First-principles data

With GGA-PBEsol, we obtain for a Co dopant on a Cu site (next to 8 Cu and 4 Pt) in intermetallic Pt2AuCu5 [I4/mmm] (sublattice concentration 1/20) a ΔE_sub of 0.86 eV. With HSE, we obtain for a Zn dopant on an Ag site (next to 9 Ag and 1 Sc) in intermetallic ScAg5 [P4/mmm] (sublattice concentration 1/20) (remark: doubtful: it includes the strain energy of another functional's geometry) a ΔE_sub of -0.17 eV. With r²SCAN, we obtain for C substituting for P in Hf4FeP [P4/mcc] (1 in 4) a ΔE_sub of 2.82 eV. Calculations on a Sb dopant on a Si site in Cu2 Fe1 Se4 Si1 [Fmm2] (sublattice concentration 1/4) with r²SCAN yield a ΔE_sub of 1.58 eV. With DFT-LDA, we obtain for Cd substituting for Al (next to 2 Ag and 10 Al) in Ag5Al6 [C2/m] (1 in 18) (remark: doubtful: it includes the strain energy of another functional's geometry) a ΔE_sub of 0.52 eV. Calculations on an Ag dopant on an Al site in AlB2 (aluminum boride) [P6/mmm] (sublattice concentration 1/24) with WC (remark: doubtful: it includes the strain energy of another functional's geometry) yield a ΔE_sub of 1.96 eV. With HSE, we obtain for Al substituting for Mg in MgZn2O3 [C2221] (1 in 8) (remark: doubtful: it includes the strain energy of another functional's geometry) a ΔE_sub of -0.14 eV. Calculations on a Pb dopant on a Mn site in hexagonal MnCoGe [P63/mmc] (sublattice concentration 1/12) with r²SCAN yield a ΔE_sub of 3.84 eV. Calculations on a Zn dopant on a Ni site in Na2NiH4 (sodium nickel hydride) [I4/mmm] (sublattice concentration 1/9) with GGA-PBEsol yield a ΔE_sub of 0.86 eV. Calculations on In substituting for Al (site 1 of 3) in TiRu6Al5 [C2/m] (1 in 15) with vdW-DF2 (remark: doubtful: it includes the strain energy of another functional's geometry) yield a ΔE_sub of 2.46 eV. Calculations on W substituting for Nb in Nb2Ga3Al3 [P-4m2] (1 in 8) with HSE (remark: doubtful: it includes the strain energy of another functional's geometry) yield a ΔE_sub of 1.70 eV. With r²SCAN, we obtain for a Ni dopant on a Pd site in intermetallic LaPd2Al3 [P6/mmm] (sublattice concentration 1/12) a ΔE_sub of 0.91 eV. With PET-OMat-S (machine-learned potential), we obtain for an Ag dopant on a Pt site in PtPd4InGe (platinum palladium indium germanide) [P4/mmm] (sublattice concentration 1/4) a ΔE_sub of 0.21 eV. With GGA-PBEsol, we obtain for an Er dopant on an In site in zinc-blende InP [F-43m] (sublattice concentration 1/16) (remark: doubtful) a ΔE_sub of -0.70 eV. Calculations on a Nb dopant on a Ta site in TaFeGe (tantalum iron germanide) [P63mc] (sublattice concentration 1/12) with HSE (remark: doubtful: it includes the strain energy of another functional's geometry) yield a ΔE_sub of -0.28 eV. Calculations on a Ni dopant on a Sn site in cassiterite (SnO2) (sublattice concentration 1/8) with HSE (remark: doubtful: it includes the strain energy of another functional's geometry) yield a ΔE_sub of 4.50 eV.